Calculated properties

Task: estimate the PBEsol result for orthorhombic Li7Sn2 in Cmmm, no. 65.
Answer: density of states within about 0.4 eV of the Fermi level 0.163 states/eV per atom

Q: What does PBE+D3(BJ) give for GaAlN2 in Pmn21?
A: The computed smallest direct gap is 2.999 eV.

Q: What does PBE give for the rhombohedral ordered Zn0.5Hg0.5Se0.5Te0.5(11-20) surface in R3m, no. 160 (8.8 Å thick film)?
A: The ionization potential is 5.30 eV.

Q: What does revPBE give for tetragonal IrCoNiSi6 in I4mm, no. 107?
A: The density of states within about 0.2 eV of the Fermi level is 0.278 states/eV per atom.